DFT results

DFT-HSE06 run on sinoite (disilicon dinitride oxide), C dopant on a N site (CN), most stable configuration of each charge state (remark: the supercell may bias an open shell's anisotropy; not checked against measurements) finished: CTL (+1/0) referenced to the valence band edge, cell volume changed hydrostatically by -1.5% = 0.143 eV, CTL (+1/0) referenced to the valence band edge, cell volume changed hydrostatically by +1.5% = 0.078 eV, ε(+1/0) − E_VBM at -2% biaxial (001) strain = 0.256 eV, ε(+1/0) − E_VBM at +2% biaxial (001) strain = 0.034 eV, CTL (+1/0) referenced to the valence band edge at -1% strain, uniaxial loading along [100] = 0.131 eV, CTL (+1/0) referenced to the valence band edge at +1% strain, uniaxial loading along [100] = 0.090 eV
DFT-HSE06 run on monoclinic hafnium oxide, Si–C defect pair (SiHf–CO), most stable configuration of each charge state (remark: its two charges lie on unlike sites or axes; not checked against measurements) finished: CTL (+2/-2) referenced to the valence band edge, cell volume changed hydrostatically by -1.5% = 3.469 eV, CTL (+2/-2) referenced to the valence band edge, cell volume changed hydrostatically by +1.5% = 3.404 eV, ε(+2/-2) − E_VBM at -2% biaxial (001) strain = 3.473 eV, ε(+2/-2) − E_VBM at +2% biaxial (001) strain = 3.437 eV, CTL (+2/-2) referenced to the valence band edge at -1% strain, uniaxial loading along [100] = 3.458 eV, CTL (+2/-2) referenced to the valence band edge at +1% strain, uniaxial loading along [100] = 3.399 eV
DFT-HSE06 run on ordered Hf0.5Zr0.5O2 (Pc, #7), vacancy–Al defect pair (VO–AlHf), ordered phase of the alloy, minimum-energy defect configuration at each q (remark: the supercell may bias an open shell's anisotropy; its two charges lie on unlike sites or axes; not checked against measurements) finished: CTL (+1/0) referenced to the valence band edge, cell volume changed hydrostatically by -1.5% = 4.005 eV, CTL (+1/0) referenced to the valence band edge, cell volume changed hydrostatically by +1.5% = 4.289 eV, ε(+1/0) − E_VBM at -2% biaxial (001) strain = 4.056 eV, ε(+1/0) − E_VBM at +2% biaxial (001) strain = 4.284 eV, CTL (+1/0) referenced to the valence band edge at -1% strain, uniaxial loading along [100] = 4.120 eV, CTL (+1/0) referenced to the valence band edge at +1% strain, uniaxial loading along [100] = 4.172 eV
DFT-HSE06 run on wurtzite aluminum nitride, N–B defect pair (N(i)–B(Al)), most stable configuration of each charge state (remark: not checked against measurements) finished: CTL (0/-1) referenced to the valence band edge, cell volume changed hydrostatically by -1.5% = 2.729 eV, CTL (0/-1) referenced to the valence band edge, cell volume changed hydrostatically by +1.5% = 2.714 eV, ε(0/-1) − E_VBM at -2% biaxial (001) strain = 2.836 eV, ε(0/-1) − E_VBM at +2% biaxial (001) strain = 2.560 eV, (0/-1) charge transition level above the VBM at -1% strain under uniaxial stress along [100], most favorable defect orientation = 2.755 eV, (0/-1) charge transition level above the VBM at +1% strain under uniaxial stress along [100], most favorable defect orientation = 2.688 eV
DFT-HSE06 run on silicon-I, Co substitutional (CoSi), most stable configuration of each charge state finished: CTL (0/-1) referenced to the valence band edge, cell volume changed hydrostatically by -1.5% = 0.568 eV, CTL (0/-1) referenced to the valence band edge, cell volume changed hydrostatically by +1.5% = 0.556 eV, charge transition level ε(0/-1) relative to the VBM at -2% biaxial strain in the (001) plane, most favorable defect orientation = 0.611 eV, charge transition level ε(0/-1) relative to the VBM at +2% biaxial strain in the (001) plane, most favorable defect orientation = 0.322 eV, (0/-1) charge transition level above the VBM at -1% strain under uniaxial stress along [110], most favorable defect orientation = 0.479 eV, (0/-1) charge transition level above the VBM at +1% strain under uniaxial stress along [110], most favorable defect orientation = 0.519 eV
DFT-HSE06 run on alpha-Al2O3 (R-3c), C on Al's site, in its lowest form at each charge (remark: the supercell may bias an open shell's anisotropy; not checked against measurements) finished: CTL (+1/0) referenced to the valence band edge, cell volume changed hydrostatically by -1.5% = 4.682 eV, CTL (+1/0) referenced to the valence band edge, cell volume changed hydrostatically by +1.5% = 4.802 eV, ε(+1/0) − E_VBM at -2% biaxial (001) strain = 4.482 eV, CTL (+1/0) referenced to the valence band edge at -1% strain, uniaxial loading along [100] = 4.695 eV, CTL (+1/0) referenced to the valence band edge at +1% strain, uniaxial loading along [100] = 4.750 eV
DFT-HSE06 run on β-gallium oxide, N interstitial defect (N(i)), most stable configuration of each charge state (remark: the supercell may bias an open shell's anisotropy; not checked against measurements) finished: CTL (0/-1) referenced to the valence band edge, cell volume changed hydrostatically by -1.5% = 2.709 eV, CTL (0/-1) referenced to the valence band edge, cell volume changed hydrostatically by +1.5% = 2.767 eV, ε(0/-1) − E_VBM at -2% biaxial (001) strain = 2.574 eV, ε(0/-1) − E_VBM at +2% biaxial (001) strain = 2.829 eV, CTL (0/-1) referenced to the valence band edge at -1% strain, uniaxial loading along [100] = 2.717 eV, CTL (0/-1) referenced to the valence band edge at +1% strain, uniaxial loading along [100] = 2.761 eV
DFT-HSE06 run on zinc blende gallium phosphide, W dopant on a Ga site (WGa), most stable configuration of each charge state (remark: not checked against measurements) finished: CTL (0/-1) referenced to the valence band edge, cell volume changed hydrostatically by -1.5% = 1.532 eV, CTL (0/-1) referenced to the valence band edge, cell volume changed hydrostatically by +1.5% = 1.549 eV, charge transition level ε(0/-1) relative to the VBM at -2% biaxial strain in the (001) plane, most favorable defect orientation = 1.484 eV, charge transition level ε(0/-1) relative to the VBM at +2% biaxial strain in the (001) plane, most favorable defect orientation = 1.446 eV, (0/-1) charge transition level above the VBM at -1% strain under uniaxial stress along [110], most favorable defect orientation = 1.487 eV, (0/-1) charge transition level above the VBM at +1% strain under uniaxial stress along [110], most favorable defect orientation = 1.516 eV
DFT-HSE06 run on wurtzite zinc oxide (P6_3mc, #186), vacancy–F defect pair (VZn–FO), most stable configuration of each charge state (remark: not checked against measurements) finished: CTL (+1/0) referenced to the valence band edge, cell volume changed hydrostatically by -1.5% = 0.359 eV, CTL (+1/0) referenced to the valence band edge, cell volume changed hydrostatically by +1.5% = 0.448 eV, ε(+1/0) − E_VBM at -2% biaxial (001) strain = 0.295 eV, ε(+1/0) − E_VBM at +2% biaxial (001) strain = 0.499 eV, (+1/0) charge transition level above the VBM at -1% strain under uniaxial stress along [100], most favorable defect orientation = 0.367 eV, (+1/0) charge transition level above the VBM at +1% strain under uniaxial stress along [100], most favorable defect orientation = 0.398 eV
DFT-HSE06 run on zinc blende aluminum arsenide (F-43m, #216), vacancy–C defect pair (VAs–CAs), most stable configuration of each charge state (remark: not checked against measurements) finished: CTL (+2/0) referenced to the valence band edge, cell volume changed hydrostatically by -1.5% = 0.510 eV, CTL (+2/0) referenced to the valence band edge, cell volume changed hydrostatically by +1.5% = 0.714 eV, charge transition level ε(+2/0) relative to the VBM at +2% biaxial strain in the (001) plane, most favorable defect orientation = 0.627 eV, (+2/0) charge transition level above the VBM at +1% strain under uniaxial stress along [110], most favorable defect orientation = 0.609 eV
DFT-HSE06 run on diamond-cubic germanium (Fd-3m, #227), C interstitial defect (C(i)), most stable configuration of each charge state (remark: the spin is unsure) finished: CTL (+1/0) referenced to the valence band edge, cell volume changed hydrostatically by -1.5% = 0.277 eV, CTL (+1/0) referenced to the valence band edge, cell volume changed hydrostatically by +1.5% = 0.299 eV, charge transition level ε(+1/0) relative to the VBM at -2% biaxial strain in the (001) plane, most favorable defect orientation = 0.129 eV, charge transition level ε(+1/0) relative to the VBM at +2% biaxial strain in the (001) plane, most favorable defect orientation = 0.043 eV, (+1/0) charge transition level above the VBM at -1% strain under uniaxial stress along [110], most favorable defect orientation = 0.214 eV, (+1/0) charge transition level above the VBM at +1% strain under uniaxial stress along [110], most favorable defect orientation = 0.236 eV
DFT-HSE06 run on bixbyite indium oxide (Ia-3, #206), N–F defect pair (NO–FO), most stable configuration of each charge state (remark: the supercell may bias an open shell's anisotropy; its two charges lie on unlike sites or axes; not checked against measurements) finished: CTL (+1/0) referenced to the valence band edge, cell volume changed hydrostatically by -1.5% = 1.347 eV, CTL (+1/0) referenced to the valence band edge, cell volume changed hydrostatically by +1.5% = 1.365 eV, (+1/0) charge transition level above the VBM at +1% strain under uniaxial stress along [110], most favorable defect orientation = 1.383 eV